First-principles data

| crystal | system | method | remark | electric field across the film thickness (negative when opposing the polarisation) [MV/cm] |
|---|---|---|---|---|
| a shorted capacitor of wurtzite Al0.67Sc0.33N (0001) between Al(111) electrodes | 8 cation planes thick, ordered alloy with zigzag chains of the rarer cation, fcc Al strained to fit the film, abrupt single-domain model | self-consistent HSE06 on r²SCAN+rVV10 geometries | not checked against measurements; an electrode reconstructed; a hybrid is unreliable in the metal | 0.9 |
| parallel-plate capacitor of wurtzite-type AlN(0001) with both Cu(111) plates grounded | ferroelectric: 8 cation layers, single domain, electrodes: FCC Cu strained to the ferroelectric, interfaces: abrupt | RPBE on r²SCAN+rVV10 geometries | not checked against measurements | -2.1 |
| ferroelectric Pca2_1 Hf$_{0.5}$Zr$_{0.5}$O$_2$(001) film sandwiched between W(110) electrodes under short-circuit conditions | 8 cation planes thick, ordered alloy, bcc W strained to fit the film, abrupt single-domain model, polarization counted from cubic fluorite, with W in place of all the outermost cations and 1 O added for each outermost cation at its top interface, polarized away from the top interface | PBEsol on r²SCAN+rVV10 geometries | not checked against measurements; the film became distorted at an interface | -1.4 |
| RuAl/Al$_{0.67}$Sc$_{0.33}$N/RuAl stack in short circuit ((0001)-oriented wurtzite film, Al-terminated (001) electrodes) | t = 8 cation layers, ordered zigzag chains of minority cations, RuAl (CsCl type) strained to film, monodomain, abrupt interfaces | TASK on r²SCAN+rVV10 geometries | not checked against measurements; the electrode is strained by up to 5.5% | 0.3 |
| a shorted capacitor of tetragonal (P4mm) PbTiO3 (001) between Cr(001) electrodes | 17 cation planes thick, ending in TiO2, bcc Cr strained to fit the film, abrupt single-domain model | PBEsol on r²SCAN+rVV10 geometries | not checked against measurements; carriers spilled into the film in r2SCAN+rVV10, so barriers and fields reflect a pinned band edge, not the interface | -1.4 |
| short-circuited Ni/o-Hf$_{0.5}$Zr$_{0.5}$O$_2$/Ni heterostructure (polar Pca2_1 phase, all layers (111)-oriented) | monodomain ordered-alloy ferroelectric 6 cation layers thick, fcc Ni constrained to its in-plane lattice, abrupt interfaces, polarization with respect to Fm-3m fluorite | PBEsol on r²SCAN+rVV10 geometries | not checked against measurements | 0.3 |
| parallel-plate capacitor of wurtzite-type ZnO(0001) with both Rh(111) plates grounded | ferroelectric: 8 cation layers, single domain, electrodes: FCC Rh strained to the ferroelectric, interfaces: abrupt | r²SCAN+rVV10 | not checked against measurements; carriers spilled into the film in r2SCAN+rVV10, so barriers and fields reflect a pinned band edge, not the interface | 3.8 |
| shorted FeCAP made of (001)-oriented Pca21 Hf$_{0.5}$Zr$_{0.5}$O$_2$ and (111)-oriented, titanium-terminated TiN electrodes | 8 cation planes thick, ordered alloy, rock-salt TiN strained to fit the film, abrupt single-domain model, polarization counted from cubic fluorite, with 1 O added for each outermost cation at its top interface, polarized away from the top interface | TASK on r²SCAN+rVV10 geometries | not checked against measurements; the film became distorted at an interface | -6.6 |
| parallel-plate capacitor of wurtzite-type ZnO(0001) with both Al(111) plates grounded | 8 cation planes thick, fcc Al strained to fit the film, single domain | r²SCAN+rVV10 | not checked against measurements; an electrode reconstructed; an interface reacted; sensitive to the k-mesh; carriers spilled into the film in r2SCAN+rVV10, so barriers and fields reflect a pinned band edge, not the interface | 0.7 |
| a shorted capacitor of tetragonal (P4mm) PbTiO3 (001) between Ag(001) electrodes | 17 cation planes thick, ending in PbO, fcc Ag strained to fit the film, abrupt single-domain model | TASK on r²SCAN+rVV10 geometries | not checked against measurements; the electrode is strained by up to 5.0%; sensitive to the k-mesh; a band edge is near the Fermi level in r2SCAN+rVV10, so carriers may spill into the film | -5.3 |
| ferroelectric Pca2_1 HfO$_2$(001) film sandwiched between Ta(110) electrodes under short-circuit conditions | single-domain ferroelectric 8 cation planes thick, misfit taken up by straining bcc Ta, abrupt interfaces, taking P = 0 for cubic fluorite | r²SCAN+rVV10 | not checked against measurements | 2.7 |
| a shorted capacitor of polar (Pca21) HfO2 (001) between Si-ended CoSi2(001) electrodes | 8 cation planes thick, fluorite-type CoSi2 strained to fit the film, abrupt single-domain model, polarization counted from cubic fluorite | PBEsol on r²SCAN+rVV10 geometries | not checked against measurements; the electrode is strained by up to 5.6% | -0.5 |
| tetragonal P4mm PbTiO$_3$(001) ferroelectric capacitor with Pt(001) electrodes under short-circuit boundary conditions | 17 cation planes thick, ending in TiO2, fcc Pt strained to fit the film, abrupt single-domain model, with Nb in place of all the outermost cations at its top interface, polarized away from the top interface | TASK on r²SCAN+rVV10 geometries | not checked against measurements | 0.5 |
| NbN/GaN/NbN stack in short circuit ((0001)-oriented wurtzite film, Nb-terminated (111) electrodes) | film with 8 cation planes, rocksalt NbN coherently strained to it, no domain walls | PBEsol in Quantum ESPRESSO on r²SCAN+rVV10 geometries | not checked against measurements; an interface reacted; a band edge is near the Fermi level in r2SCAN+rVV10, so carriers may spill into the film | -3.0 |
| HfN/AlN/HfN stack in short circuit ((0001)-oriented wurtzite film, N-terminated (111) electrodes) | 8 cation layers thick, rock-salt HfN strained to match the film, abrupt interfaces, single domain | PBEsol in Quantum ESPRESSO on r²SCAN+rVV10 geometries | not checked against measurements | 9.0 |
| a shorted capacitor of wurtzite Al0.67Sc0.33N (0001) between Rh-ended RhAl(001) electrodes | 8 cation planes thick, ordered alloy with zigzag chains of the rarer cation, CsCl-type RhAl strained to fit the film, abrupt single-domain model | r²SCAN+rVV10 | not checked against measurements; the electrode is strained by up to 5.3% | -5.4 |
| ferroelectric Pca2_1 Hf$_{0.5}$Zr$_{0.5}$O$_2$(001) film sandwiched between Mo(110) electrodes under short-circuit conditions | single-domain ordered alloy film of 8 cation planes at a biaxial strain of -2%, atomically sharp contacts to bcc molybdenum strained to match it, polarization with respect to the cubic fluorite phase | RPBE on r²SCAN+rVV10 geometries | not checked against measurements | 0.4 |
| parallel-plate capacitor of wurtzite-type Al$_{0.86}$Sc$_{0.14}$N(0001) with both Pt(111) plates grounded | thickness 8 cation planes, cation-ordered alloy (zigzag chains of the less abundant cation), fcc-Pt strained in plane to the ferroelectric, atomically sharp interfaces, monodomain | PBEsol on r²SCAN+rVV10 geometries | not checked against measurements | 1.2 |
| parallel-plate capacitor of wurtzite-type Al$_{0.67}$Sc$_{0.33}$N(0001) with both Pt(111) plates grounded | 8 cation planes thick, ordered alloy with zigzag chains of the rarer cation, fcc Pt strained to fit the film, single domain, with 1 N added for each outermost cation at its top interface, polarized toward the top interface | TASK on r²SCAN+rVV10 geometries | not checked against measurements | -0.2 |
| a shorted capacitor of wurtzite AlN (0001) between RuO2-ended SrRuO3(001) electrodes | 8 cation planes thick, cubic perovskite SrRuO3 strained to fit the film, single domain | TASK on r²SCAN+rVV10 geometries | not checked against measurements; an electrode reconstructed; an interface reacted; sensitive to spin | -5.3 |
| a shorted capacitor of tetragonal (P4mm) PbTiO3 (001) between Rh-ended RhAl(001) electrodes | 17 cation planes thick, ending in PbO, CsCl-type RhAl strained to fit the film, abrupt single-domain model | TASK on r²SCAN+rVV10 geometries | not checked against measurements; the electrode is strained by up to 7.8% | -1.1 |
| short-circuited Ru(0001)/wurtzite ZnO(0001)/Ru(0001) capacitor | 8 cation planes thick, hcp Ru strained to fit the film, abrupt single-domain model | PBEsol on r²SCAN+rVV10 geometries | not checked against measurements; carriers spilled into the film in r2SCAN+rVV10, so barriers and fields reflect a pinned band edge, not the interface | 4.9 |
| parallel-plate capacitor of wurtzite-type Al$_{0.75}$Sc$_{0.25}$N(0001) with both Mo(110) plates grounded | 8 cation layers, cation-ordered alloy with the minority species in zigzag chains, body-centered cubic Mo strained into lattice match with the film, sharp-interface monodomain model | RPBE on r²SCAN+rVV10 geometries | not checked against measurements; the electrode is strained by up to 6.3% | 4.3 |
| ferroelectric Pca2_1 HfO$_2$(001) film sandwiched between Re(0001) electrodes under short-circuit conditions | film thickness: 8 cation planes, electrodes: hcp Re strained to the film, interfaces: abrupt, single domain, P reference: cubic fluorite | TASK on r²SCAN+rVV10 geometries | not checked against measurements; the electrode is strained by up to 5.3% | 6.7 |
| TiN/Al$_{0.67}$Sc$_{0.33}$N/TiN stack in short circuit ((0001)-oriented wurtzite film, Ti-terminated (111) electrodes) | 6 cation layers thick, ordered alloy with minority cations in zigzag chains, rock-salt TiN strained to match the film, abrupt interfaces, single domain | TASK on r²SCAN+rVV10 geometries | not checked against measurements; the electrode is strained by up to 5.6%; the film is so thin that its interfaces distort its middle | 11.9 |
| short-circuited Re(0001)/wurtzite AlN(0001)/Re(0001) capacitor | 8 cation planes thick, hcp Re strained to fit the film, abrupt single-domain model | self-consistent HSE06 on r²SCAN+rVV10 geometries | not checked against measurements; a hybrid is unreliable in the metal | 0.8 |
| a shorted capacitor of wurtzite Al0.67Sc0.33N (0001) between Mo(110) electrodes | 8 cation planes thick, ordered alloy with zigzag chains of the rarer cation, bcc Mo strained to fit the film, abrupt single-domain model, with 2/3 N added for each outermost cation at its top interface, polarized away from the top interface | PBEsol on r²SCAN+rVV10 geometries | not checked against measurements; an electrode reconstructed | -2.1 |
| polar Pca2_1 ZrO$_2$(001) slab between two RhAl(110) electrodes held at the same potential | t$_{FE}$ = 8 cation layers, RhAl (CsCl type) strained to the FE, abrupt interfaces, single domain, P referenced to Fm-3m fluorite | RPBE on r²SCAN+rVV10 geometries | not checked against measurements | 1.2 |
| TaC/Al$_{0.67}$Sc$_{0.33}$N/TaC stack in short circuit ((0001)-oriented wurtzite film, C-terminated (111) electrodes) | 8 cation layers thick, ordered alloy with minority cations in zigzag chains, rock-salt TaC strained to match the film, abrupt interfaces, single domain | self-consistent HSE06 on r²SCAN+rVV10 geometries | not checked against measurements; a hybrid is unreliable in the metal | 2.3 |
| a shorted capacitor of tetragonal (P4mm) KNbO3 (001) between Ir-ended IrAl(001) electrodes | 17 cation planes thick, ending in KO, CsCl-type IrAl strained to fit the film, abrupt single-domain model | TASK on r²SCAN+rVV10 geometries | not checked against measurements; the electrode is strained by up to 6.1%; sensitive to the k-mesh; carriers spilled into the film in r2SCAN+rVV10, so barriers and fields reflect a pinned band edge, not the interface | -3.0 |
| short-circuited thin-film capacitor of (001)-oriented P4mm KNbO$_3$ contacted by the VO$_2$ planes of two SrVO$_3$(001) electrodes | t$_{FE}$ = 17 cation layers, KO-terminated, cubic perovskite SrVO$_3$ strained to the FE lattice, sharp interfaces, single domain | LDA on r²SCAN+rVV10 geometries | not checked against measurements; sensitive to the k-mesh; sensitive to spin; carriers spilled into the film in r2SCAN+rVV10, so barriers and fields reflect a pinned band edge, not the interface | -0.5 |
| shorted FeCAP made of (001)-oriented Pca21 HfO$_2$ and (111)-oriented, nitrogen-terminated TaN electrodes | NaCl-type TaN strained onto a film of 8 cation planes, sharp-interface monodomain model, polarization relative to the cubic CaF₂-type structure | PBEsol on r²SCAN+rVV10 geometries | not checked against measurements; an electrode reconstructed | 8.1 |